DFT results

bare Al(111), ordered monolayer of the sulfonic acid C6H6O3S (R-SO3H → RSO3* + ½ H2, R = phenyl), 4.15 molecules per nm², 2 per cell
functional: rev-vdW-DF2
remark: this kind of calculation missed its lab check; such changes were mostly too negative; a thicker slab binds a little more weakly
work function difference (coated minus uncoated): -1.73 eV

bare tetragonal SrTiO3(001), SrO-ended, ordered monolayer of the alcohol C18H38O (R-OH → RO* + H*, R = octadecyl, H* on a surface anion), 3.3 molecules/nm², 1 per cell
functional: optB88-vdW on rev-vdW-DF2 geometries
remark: this kind of calculation missed its lab check; such changes were mostly too negative
surface-dipole contribution to the work function change on coating (vacuum-level step, no band bending): 1.20 eV

bare (110)-oriented tungsten surface, ordered monolayer of the carboxylic acid C7H6O2 (R-COOH → RCOO* + ½ H2, R = phenyl), 4.04 molecules/nm², 2 per cell
functional: optB88-vdW on rev-vdW-DF2 geometries
remark: this kind of calculation missed its lab check; such changes were mostly too negative; noisy by about 0.05 eV; a carboxylate has bent over, and binds through its carbon too; a ring has leant over, and binds through its carbons
work function difference (coated minus uncoated): -1.51 eV

pristine anatase TiO₂(101), ordered monolayer of the thiol C7H8S (R-SH → RS* + H*, R = benzyl, H* on a surface anion), 3.45 molecules/nm², 2 per cell
functional: optB88-vdW on rev-vdW-DF2 geometries
remark: this kind of calculation missed its lab check; such changes were mostly too negative; protons moved, so the layer isn't quite the equation's product
surface-dipole contribution to the work function change on coating (vacuum-level step, no band bending): -1.50 eV

bare SnO₂(110) in the rutile structure, ordered monolayer of the thiol C11H24S (R-SH → RS* + H*, R = undecyl, H* on a surface anion), 3.11 molecules/nm², 2 per cell
functional: BEEF-vdW on rev-vdW-DF2 geometries
remark: this kind of calculation missed its lab check; sensitive to the slab's thickness; such changes were mostly too negative
surface-dipole contribution to the work function change on coating (vacuum-level step, no band bending): -1.32 eV

bare Cu(110), ordered monolayer of the amine C10H6F17N (R-NH2 → RNH2*, R = 1H,1H,2H,2H-perfluorodecyl), 3.72 molecules per nm², 2 per cell
functional: optB88-vdW on rev-vdW-DF2 geometries
remark: this kind of calculation missed its lab check; such changes were mostly too negative; noisy by about 0.05 eV; a thicker slab binds a little more weakly
work function difference (coated minus uncoated): -1.12 eV

bare Ta(110), ordered monolayer of the carboxylic acid C13H23F3O2 (R-COOH → RCOO* + ½ H2, R = 12,12,12-trifluorododecyl), 3.26 molecules per nm², 1 per cell
functional: BEEF-vdW on rev-vdW-DF2 geometries
remark: this kind of calculation missed its lab check; such changes were mostly too negative; a carboxylate has bent over, and binds through its carbon too
work function difference (coated minus uncoated): -0.58 eV

diamond(111) with each outermost C atom bearing one H, ordered monolayer of the alkene C6H12 (C-H* + R-CH=CH2 → C-CH2CH2R*, R = butyl), 3.65 molecules/nm², 1 per cell
functional: rev-vdW-DF2
remark: this kind of calculation missed its lab check; such changes were mostly too negative
surface-dipole contribution to the work function change on coating (vacuum-level step, no band bending): -0.29 eV